Calculated properties

InNb3N4 (space group Pm-3m, No. 221) by PBEsol -> bulk modulus K 277 GPa
Sn2GeSi3N8 (space group Pm, No. 6), neutral germanium on the silicon site (site 3 of 3), relative to the pure elements, supercell of 28 atoms by SevenNet-0 (machine-learned potential) -> E_form 2.2 eV
AlGa2As3 (space group Cm, No. 8), neutral arsenic on the gallium site, 30-atom simulation cell by LDA -> calculated energy separation between the highest filled and lowest empty states 0.461 eV
ZrO2 (space group P42/nmc), Nb substituting for Zr, 1 in 8 by vdW-DF -> total magnetic moment per cell 1 μ_B, maximum atom-resolved spin moment 0.777 μ_B
Mg4SnGeSi2N8 (space group P1), Sb substituting for Si (site 1 of 2), 1 in 4 by LAK -> total magnetic moment per cell 1 μ_B, maximum atom-resolved spin moment 0.247 μ_B
SnZrHf2O8 (space group Pm, No. 6) by LAK (remark: doubtful: it includes the strain energy of another functional's geometry) -> E_f -3.4 eV/atom
TiNbO4 (space group I-4m2), (100) surface, 5.9 Å film by BLYP (remark: doubtful: it includes the strain energy of another functional's geometry) -> specific surface energy 0.6 J/m^2
Ru2CaSrO6 (space group I-42m, No. 121) by r2SCAN -> average DOS within approximately ±0.4 eV of the Fermi level 0.295 states/eV per atom, spin polarization P close to the Fermi level -79.40 %, maximum atom-resolved spin moment 1.442 μ_B
cuprite (cuprous oxide), (111) face, 7.5 Å slab by LDA (remark: doubtful: it includes the strain energy of another functional's geometry) -> specific surface energy 1.2 J/m^2
ordered Sc0.75In0.25N (space group Pmmm, No. 47), carbon replacing nitrogen (site 3 of 5), 1 in every 16 substituted by r2SCAN -> ΔE_sub 3.6 eV
WSSe, chromium replacing tungsten in a sheet, 8.33% Cr substitution by PBE (remark: doubtful) -> electron affinity χ 3.6 eV
germanium monoxide (space group P4/nmm, No. 129), atomically thin sheet, number of layers: 2 by LDA -> E_vac − E_VBM 5.2 eV